Calculated properties

According to PBEsol on HSE06 geometries, the Sn_Hf-H_i associate in monoclinic HfO2 [P21/c, no. 14] (charge 0, spin 1/2, about C1 symmetry, nucleus: Hf with 7 O at 2.06 to 2.23 Å, 3.95 Å from the atom with the most spin) (remark: this charge is never the stable one; the isotropic part lacks core polarization) has an isotropic ¹⁷⁷Hf hyperfine coupling a of 8.20 MHz and an axial ¹⁷⁷Hf hyperfine coupling b (A∥ = a + 2b) of 0.83 MHz. According to HSE06, the V_O defect in HfZrO4 [Pc, no. 7] (polar orthorhombic phase, Hf and Zr in alternate (001) planes, charge -1, spin 1/2, on the O site with 2 Hf and 2 Zr at a mean 2.19 Å, about C1 symmetry, nucleus: Hf with 7 O at 2.04 to 2.23 Å, 3.93 Å from the atom with the most spin) (remark: hardly checked against measurements for such a metal; the isotropic part lacks core polarization) has an isotropic ¹⁷⁷Hf hyperfine coupling a of 7.77 MHz and an axial ¹⁷⁷Hf hyperfine coupling b (A∥ = a + 2b) of 0.36 MHz. At the PBEsol on HSE06 geometries level, a vacancy of O next to a vacancy of O in HfSiO4 [I41/amd] (charge -3, spin 1/2, about C1 symmetry, nucleus: Hf with 6 O at 2.19 to 2.68 Å and 1 Hf at 3.06 Å, with the most spin) (remark: hardly checked against measurements for such a metal; the orbital term is left out, and may be large; the isotropic part lacks core polarization) shows an isotropic ¹⁷⁷Hf hyperfine coupling a of -22.8 MHz and an axial ¹⁷⁷Hf hyperfine coupling b (A∥ = a + 2b) of -9.78 MHz.